With DFT-PBEsol, we obtain for randomly placed F atoms on N sites in HfN in Fm-3m (12.0 per 100 lattice sites, or 24% of the N sites) (remark: the lattice partly rebuilt itself on relaxing; a cell changed shape, which a film might not allow) a root mean square deviation (RMSD) of atomic positions from the lattice sites of 0.56 Å and an ε₁,max over all cells, relative to the perfect crystal at equal volume, ±2 points of 3.7 %.

Calculations on a Sb dopant on a Hf site in ordered Hf₀.₅Zr₀.₅O₂ in Pc (net magnetization 1 μB (q = 0), 0 μB (q = -1)) with DFT-r2SCAN (remark: one charge is never the lowest (negative U); such values missed their lab check) yield a Franck–Condon relaxation energy in charge state 0 after a vertical transition from charge state -1 of 1.03 eV, a Huang-Rhys parameter for charge state 0, from the relaxed geometry of charge state -1 of 22, an effective vibrational energy ħΩ of the charge 0 state along the 0/-1 configuration coordinate of 41 meV, a Franck–Condon relaxation energy in charge state -1 after a vertical transition from charge state 0 of 1.08 eV, a Huang-Rhys parameter for charge state -1, from the relaxed geometry of charge state 0 of 23 and an effective vibrational energy ħΩ of the charge -1 state along the 0/-1 configuration coordinate of 39 meV.

With r2SCAN+rVV10, we obtain for one Hf atom on suspended single-layer 1T-HfS₂ with a closest-spaced pair of V_S, one per face (at its adsorption site) a Bader charge of Hf of 1.20 e, a Hirshfeld atomic spin moment, Hf of 0.05 μB, a total magnetisation of 2 μB, a shortest Hf–S distance d_min of 2.39 Å and a closest Hf-Hf contact of 3.02 Å.

Calculations on a S dopant on an O site next to a H interstitial defect in low quartz (silica) (charge 0, spin 1/2, about C1 symmetry, nucleus: Si with 3 O at 1.60 to 1.61 Å and 1 S at 2.08 Å, 2.91 Å from the atom with the most spin) with PBEsol on HSE06 geometries (remark: this charge is never the stable one) yield a Voronoi spin population of the atom of 0.011 electrons.

With DD-RSH-CAM, we obtain for a K dopant on a Zn site in orthorhombic ordered Mg₀.₅Zn₀.₅O in Pmc2₁ (alloy with an ordered atomic arrangement) a shortest K–O bond length, q = +1 of 2.38 Å, a K dopant offset from the lattice site at q = +1 of 0.15 Å, a shortest K–O bond length, q = 0 of 2.38 Å, a K dopant offset from the lattice site at q = 0 of 0.14 Å, a shortest K–O bond length, q = -1 of 2.39 Å and a K dopant offset from the lattice site at q = -1 of 0.02 Å.

Calculations on a Hg dopant on a Si site in beta-silicon nitride (charge +1, spin 3/2, about C1 symmetry, nucleus: Si with 4 N at 1.71 to 1.74 Å, 1.74 Å from the atom with the most spin, the lower in isotropic coupling's size of 2 such) with DFT-HSE06 (remark: the ground state is unsure; the isotropic part lacks core polarization) yield a ²⁹Si principal hyperfine coupling constant (smallest in magnitude) of 9.37 MHz, an intermediate-magnitude principal value of the ²⁹Si hyperfine tensor of 9.63 MHz and a silicon-29 hyperfine interaction along the principal axis of strongest coupling of 9.75 MHz.

With r2SCAN with HSE06 band edges, we obtain for an As dopant on an O site in rhombohedral yttrium oxyfluoride (remark: a charge may not be stable; such peaks were too low in GaN; this method missed its lab check on levels) an emission peak energy for radiative hole capture in charge state -1 of 2.39 eV.

With rev-vdW-DF2, we obtain for SiH₂I₂* → SiH₂I* + I* on Ni-precovered, Si-terminated NiSi₂(111) (15.6 Ni/nm²) (in-plane cell area 1.15 nm²) a r(Si···I) of the scissile bond in the transition structure of 3.11 Å, an absolute value of the transition-state imaginary frequency, frozen slab of 109 cm-1, a net Bader charge of the adsorbate at the transition state of -0.12 e and a zero-point energy contribution to the forward activation barrier of -0.01 eV.